compound  system  functional  remark  result
aqueous-phase rupture of the Si–O linkage in Si(OSiH3)(OH)2-OH, a cluster mimicking SiO2, by a pair of HF molecules  3 extra explicit H2O, [preassociated etchant] = 1 M, associative mechanism  ωB97M-V/SMD//B3LYP-D4  this method missed its lab check  electronic energy of the third transition state relative to the separated reactants (Si-O breaks and H transfer) -38.4 kJ/mol; electronic energy of the product complex relative to the separated reactants -62.9 kJ/mol
aqueous cleavage of the Si-O bond of Si(OH)2-O in the ring Si(OH)2O(SiH2O)4 (a cluster model of SiO2) by two HF  3 extra explicit H2O, [preassociated etchant] = 1 M, associative mechanism  ωB97M-V/SMD//B3LYP-D4  this method missed its lab check; a structure keeps a stray imaginary mode  electronic energy of the third transition state relative to the separated reactants (Si-O breaks) -28.7 kJ/mol